Simulation summary

formula  symmetry  theory  density ρ [g/cm3]  average nearest-neighbor distance ⟨dNN⟩ [Å]  unit-cell parameter a [Å]  unit-cell parameter c [Å]  mean bond length between the Rb site and its 17 nearest neighbours [Å]
tetragonal Rb2LiBiCl6  P4/mmm, No. 123  DFT (PBEsol)  3.295  2.778  5.299  10.76  3.918